formula & space group & system & theory & remark & result \\
\hline
fluorinated α-Al2O3(0001), with 15.3 bridging F per nm² & - & etch step *AlF3 + HF(g) → *AlF3-F + H (on 1 O) (HF splitting its H-F bond), A$_{cell}$ = 1.37 nm² & HSE06-D3(BJ)//r2SCAN+rVV10 & a surface atom is also pulled from its site; the reacting atom has left the lattice & calculated E$_{g}$ of the thin slab with adsorbed products, surface states included 7.89 eV \\
gas-phase reaction RhH(CO)4 → RhH(CO)3 + CO & - & - & CCSD(T)//PBE0-D3(BJ) & not checked against measurements & reaction enthalpy at 298 K 74.2 kJ mol⁻¹ \\
a-Si$_{3}$N$_{4}$ with an areal density of 4.3 per nm² for NH$_{2}$ and 4.3 per nm² for NH & - & reaction N-H* + Ru(EtCp)(dmpd) → N-Ru(dmpd)* + EtCpH (Ru(EtCp)(dmpd) = (2,4-dimethylpentadienyl)(ethylcyclopentadienyl)ruthenium), in-plane cell area 1.16 nm² & HSE06-D3(BJ)//r2SCAN+rVV10 & not checked against measurements; its edge-sharing tetrahedra may be unusually reactive; one patch of a glass that a learned potential made; the slab has a lower form & final-state energy with products adsorbed, relative to reactants at infinite separation 0.72 eV; ΔE$_{r}$ for non-interacting reactants going to non-interacting products 1.48 eV; gaseous product desorption energy 0.76 eV \\
gas-phase dissociation GaMe(SH)⁻ → Ga(SH) + CH3⁻ & - & - & ωB97M-V//ωB97X-D3(BJ) & not checked against measurements & ΔE$_{diss}$(0 K) 2.75 eV \\
gaseous AlHBr2 & - & name: dibromohydridoaluminium & ωB97M-V without VV10//ωB97X-D3(BJ) & not checked against measurements & static isotropic electronic polarizability α$_{iso}$ 10.2 Å³ \\
amorphous InGaZnO4 (cooled at 270 K/ps) & - & In atom (bonded to 6 O; to 5 O without the defect; 3.98 Å from the defect) at an O vacancy (charge +2; the missing O was bonded to 2 Ga and 1 Zn; nearest metals Ga at 2.1 Å, Ga at 2.7 Å, Zn at 2.7 Å, Ga at 3.4 Å and Zn at 3.9 Å) & HSE06 on r2SCAN geometries & such values missed their lab check, which had only other elements; a learned potential made the glass & ¹¹⁵In quadrupole coupling C_Q (eQV_zz/h) -243 MHz \\
gas-phase oxidative addition Ru(dmbd)(CO)2 + Si2H6 → Ru(SiH3)2(dmbd)(CO)2 & - & dmbd: 2,3-dimethylbutadiene & ωB97M-V//ωB97X-D3(BJ) & this method missed its lab check on activation energies & activation enthalpy at 298 K relative to the separated reactants on the singlet surface -26.2 kJ mol⁻¹ \\
Mo & Im$\bar{3}$m & Cu impurity on the (110) surface, unreconstructed vicinal (5 4 $\bar{1}$) surface, steps along [1$\bar{1}$1], terrace width 11.5 Å, one Cu per 8.1 Å of step length, Cu substituting for a surface-layer Mo atom at the foot of the step & PBEsol & converged only to about 0.04 eV & work-function shift Δφ with respect to the clean surface 0.00 eV \\